{"compound": "Mo(110) (clean) vs. a-SiO2 (4.1 OH nm⁻²)", "system": "initial uptake of tricarbonyl(trimethylenemethane)ruthenium after the inhibitor aniline (100 Pa; a full layer wherever it stays), partial pressure of the precursor: 10 Pa", "method": "transition-state theory on r²SCAN+rVV10 (no better than guessing on published processes)", "remark": "this method missed its lab check on sticking probabilities; first steps on ideal surfaces, not a film's selectivity; one patch of a glass that a learned potential made; the limits are for a further step that takes 1 s or no time; the reference surface relaxed to a lower form; the slab has a lower form; this approach missed its lab check on selectivity; uptake on Mo(110) is rough", "lower limit of log10 of the uptake rate on Mo(110) over that on SiO2 (150 °C)": -7.5, "lower limit of log10 of the uptake rate on Mo(110) over that on SiO2 (250 °C)": -8.8, "lower limit of log10 of the uptake rate on Mo(110) over that on SiO2 (350 °C)": -9.6, "upper limit of log10 of the uptake rate on Mo(110) over that on SiO2 (150 °C)": -4.7, "upper limit of log10 of the uptake rate on Mo(110) over that on SiO2 (250 °C)": -2.5, "upper limit of log10 of the uptake rate on Mo(110) over that on SiO2 (350 °C)": -0.3}